r2SCAN+rVV10 run on LiH4IO6·H2O [P-1] (remark: without LO-TO splitting) finished: highest zone-center phonon = 3688 cm-1
r2SCAN+rVV10 run on SiAsTe3 [R-3] (remark: without LO-TO splitting) finished: highest zone-center phonon = 510 cm-1
r2SCAN+U run on namansilite (NaMnSi2O6) (remark: without LO-TO splitting) finished: highest zone-center phonon = 1030 cm-1
r2SCAN run on gamma′-Ni3Al (remark: without LO-TO splitting) finished: highest zone-center phonon = 345 cm-1
r2SCAN+rVV10 run on AuIn5Se8 [F-43m] (remark: without LO-TO splitting) finished: highest zone-center phonon = 233 cm-1
r2SCAN run on Er2(C2O4)(HPO3)2·4H2O [P-1] (remark: without LO-TO splitting) finished: highest zone-center phonon = 3689 cm-1
r2SCAN run on HfSnO4 [Cmmm] (remark: without LO-TO splitting) finished: highest zone-center phonon = 778 cm-1
r2SCAN run on Ag2B2Se3S [C2] (remark: without LO-TO splitting) finished: highest zone-center phonon = 632 cm-1
r2SCAN+U run on Ba2Sr2Fe4O11 [Cmmm] (remark: without LO-TO splitting) finished: highest zone-center phonon = 575 cm-1
r2SCAN run on SrSbF7 [P-1] (remark: without LO-TO splitting) finished: highest zone-center phonon = 693 cm-1
r2SCAN run on SrV2O6 [C2/c] (remark: without LO-TO splitting) finished: highest zone-center phonon = 986 cm-1
r2SCAN run on SrNbSbO6 [P-31c] (remark: without LO-TO splitting) finished: highest zone-center phonon = 715 cm-1
r2SCAN run on YAgSnSe3 [Cmcm] (remark: has imaginary modes; without LO-TO splitting) finished: highest zone-center phonon = 188 cm-1
r2SCAN run on BaCu(CO3)2 [P-1] (remark: has imaginary modes; without LO-TO splitting) finished: highest zone-center phonon = 1543 cm-1
r2SCAN run on Pt2Al [Pnma] (remark: without LO-TO splitting) finished: highest zone-center phonon = 328 cm-1
r2SCAN run on Fe6GeSi [P4/mmm] (remark: without LO-TO splitting) finished: highest zone-center phonon = 339 cm-1
r2SCAN+rVV10 run on LaGaBi2 [P6/mmm] (remark: without LO-TO splitting) finished: highest zone-center phonon = 256 cm-1
r2SCAN+rVV10 run on Pb2Te3 [C2/c] (remark: without LO-TO splitting) finished: highest zone-center phonon = 164 cm-1
r2SCAN run on ZrRuIrGa [F-43m] (remark: without LO-TO splitting) finished: highest zone-center phonon = 224 cm-1
r2SCAN+rVV10 run on PbSe3 [P2_1/m] (remark: without LO-TO splitting) finished: highest zone-center phonon = 365 cm-1
r2SCAN+rVV10 run on InRhF6 [C2/m] (remark: without LO-TO splitting) finished: highest zone-center phonon = 625 cm-1
r2SCAN run on Cu3(PO4)F3 [R3] (remark: without LO-TO splitting) finished: highest zone-center phonon = 1034 cm-1
r2SCAN+rVV10 run on La3NSe3 [C2/m] (remark: has imaginary modes; without LO-TO splitting) finished: highest zone-center phonon = 484 cm-1
r2SCAN run on HoCoSi2 [Cmcm] (remark: without LO-TO splitting) finished: highest zone-center phonon = 445 cm-1